Computed values

Calculations on Co4Be3P (space group #229) with DFT-r2SCAN yield a heat of formation of -0.38 eV atom⁻¹.

With constrained RPA (on r²SCAN's bands without spin), we obtain for RbRuO4 (space group #62) (bands: r2scan) a cRPA Hubbard U for the frontier d bands of 4.4 eV, a cRPA Hund's coupling J for the frontier d bands of 0.22 eV, a U_cRPA/W for the frontier d states of 9.99 and an energy cost of moving an electron between two ions divided by the hopping broadening of its orbitals of 9.29.

With DFT-r2SCAN, we obtain for Mn4FeIr (space group Cmmm) a site magnetic moment (max.) of 3.70 μ_B, a magnetisation μ0M of 0.00 T, an absolute DOS spin polarization at EF of 0.0 % and an energy gain of the FM state over the most stable alternative spin configuration of -258 meV per magnetic atom.

Calculations on CsCaCuC4 (space group I-4m2) with DFT-r2SCAN yield a heat of formation of 0.27 eV atom⁻¹.

Calculations on Cs2GeIF5 (space group #3) with r²SCANh yield a heat of formation of -2.62 eV atom⁻¹.

With DD-r²SCANH with spin-orbit coupling, we obtain for Rb2BiTaO6 (space group #225) a difference between the lowest direct and fundamental band gaps (E_dir − Eg) in DD-r2SCANH of 0.04 eV.

With r²SCAN+rVV10, we obtain for arsenic trichloride (space group #19) a volumetric mass density of 2.75 g/cm3, a decomposition energy ΔEd (compound minus competing phases) of -297 meV atom⁻¹ and a cohesion energy of 2.65 eV atom⁻¹.

With DFT-r2SCAN, we obtain for Zr6Be7B16 (space group #166) a heat of formation of -0.59 eV atom⁻¹.

With DFT-r2SCAN, we obtain for NbB3 (space group R-3m) a volumetric mass density of 5.24 g/cm3, a cohesion energy of 6.68 eV atom⁻¹ and a density of states at the Fermi level of 0.38 per eV per atom.

Experiment gives EuCl2 (Pnma) a formation enthalpy of -824 kJ/mol (298 K). With DFT-r2SCAN, we obtain for fluorite-type europium(II) chloride a heat of formation of -2.75 eV atom⁻¹.

With DFT-r2SCAN, we obtain for Na6Ru3O10 (space group #1) an energy gain of the FM state over the most stable alternative spin configuration of -41 meV per magnetic atom.

With DFT-HSE06, we obtain for RbSnIBr2 (space group #127) a calculated smallest direct gap of 0.85 eV.